DFT results

Within LAK on r2SCAN geometries, an O atom (bonded to 2 Ga and 1 Zn; 2.85 Å from the defect) at interstitial H (charge -1; as a hydroxyl; nearest metals Zn at 2.4 Å, Zn at 2.6 Å, Zn at 2.6 Å, Ga at 2.7 Å and In at 2.7 Å) in amorphous In-Ga-Zn-O (In:Ga:Zn = 1:1:4) (remark: such values missed their lab check; a learned potential made the glass; the structure isn't a minimum in HSE06; it may ionize in a larger cell; metals trap two of the electrons, and in HSE06 such forms are almost never as stable as charge +1) is found to have a quadrupole coupling C_Q of ¹⁷O of 4.13 MHz. Within r²SCAN, an extra Na atom in fluorosilicate glass (SiOF) with 7% F (EF at midgap) (remark: not checked against measurements; the glass is a bond-switching model) is found to have a most stable charge state of 1 e. Within r²SCAN, Hf0.5Zr0.5O2 in the tetragonal P42/nmc phase with 6.25% indium and 6.25% tantalum substitution on the cation sublattice (0 GPa, Hf14Zr14In2Ta2O64 quasirandom supercell, single configuration) (remark: the same calculation in r2SCAN+rVV10 missed its lab check) is found to have an energy relative to the polar Pca21 phase of 52.8 meV per formula unit. Within rev-vdW-DF2, cyclo[CH(SiH)CHCHCHCH]* -> (Cp)* + SiH* on Co/Si-terminated CoSi(100) is found to have a Si-C distance in the transition state (breaking bond) of 2.43 Å, a magnitude of the transition state's imaginary frequency (rigid slab) of 219 cm-1, a net Bader charge on the adsorbate in the transition state of -0.25 e and a zero-point correction to the forward barrier of -0.04 eV. Within HSE06, hexagonal wurtzite GaN with a cation-site Be fraction of 8.33% and an anion-site O fraction of 8.33% (0 GPa, Ga44Be4N44O4 quasirandom supercell, single configuration) (remark: the same calculation in r2SCAN+rVV10 missed its lab check) is found to have an optical permittivity perpendicular to c of 4.88 and an optical permittivity along c of 5.00. Within HSE06-D3(BJ)//r2SCAN+rVV10, the etch step (*Si)GeF3 + H2O(g) → *SiH + GeF3(OH)(g) (H2O breaking the last Ge-Si back bond) on H/Si(111) at a coverage of one H on every top-layer Si atom (periodic slab with a lateral area of 1.15 nm²) (remark: its k-points omit Γ, so the gap may be too wide) is found to have a calculated gap of the thin slab with its surface states (before the step) of 1.85 eV, a highest occupied level of the slab (before the step, relative to vacuum) of -6.23 eV, a lowest unoccupied level of the slab (before the step, relative to vacuum) of -4.38 eV, a calculated gap of the thin slab with its surface states (at the transition state) of 1.86 eV, a calculated gap of the thin slab with its surface states (after the step, with any gaseous product gone) of 1.85 eV and a highest occupied level of the slab (after the step, with any gaseous product gone, relative to vacuum) of -5.27 eV. Within LAK ΔSCF on r2SCAN geometries, a Ta atom (bonded to 6 N at 2.12 to 2.41 Å; 2.0 Å into the electrode from the electrode's outer plane) in a stack of amorphous HfO2 film with TaN(001) top and bottom electrodes (remark: atoms' shifts narrowly missed their lab check; one small model of the interface) is found to have a difference of the Ta 4f binding energy from that of gaseous TaF5 (the solid's counted from the Fermi level, and the gas's from the vacuum level) of -12.01 eV and a core-level Ta 4f binding-energy shift (relative to the mean line inside the electrode) of -0.35 eV. Rh on Al's site in alpha-Al2O3 (space group R-3c) (net spin 1 μB at charge +1 and 0 μB at charge 0) was studied in r²SCAN (remark: such values missed their lab check), where its emission width at 0 K (electron capture at charge +1) equals 0.69 eV. gaseous CHI⁺ (doublet, cation of: iodomethylene) was studied in ωB97X-D3(BJ), where its zero-point energy equals 0.295 eV. Within DD-PBE0 on HSE06 geometries, a Cr-for-Ga substitution in monoclinic Ga2O3 (charge 0, spin 3/2, on the Ga site with 6 O at a mean 2.00 Å, about Cs symmetry, nucleus: Ga with 6 O at 1.94 to 2.09 Å, 3.04 Å from the atom with the most spin, mean of 2 alike) (remark: the isotropic part lacks core polarization) is found to have an isotropic ⁶⁹Ga hyperfine coupling a of 22.2 MHz and an axial ⁶⁹Ga hyperfine coupling b (A∥ = a + 2b) of 0.93 MHz. Within r2SCAN+rVV10//rev-vdW-DF2, the Ni2Si(111) surface (space group Pnma, No. 62) (outer planes as cut: Ni/Ni/Ni/Ni at depths of 0.0/0.1/0.3/0.4 Å, axes: 5.0 × 3.7 × 7.0 Å) (remark: not checked against measurements) is found to have a work function of 4.67 eV. Experimentally, Ni2Si (Pnma) has a work function of 4.9 eV. TiN (space group Fm-3m) (under a constant hydrostatic pressure of 4 GPa, in shear on (110) along [1-10], other stresses relaxed, stress and strain counted from the hydrostatic state) was studied in r²SCAN, where its lowest phonon frequency (over a small supercell's wavevectors without the translations, negative if imaginary, at 10.5% shear strain) equals 2.32 THz.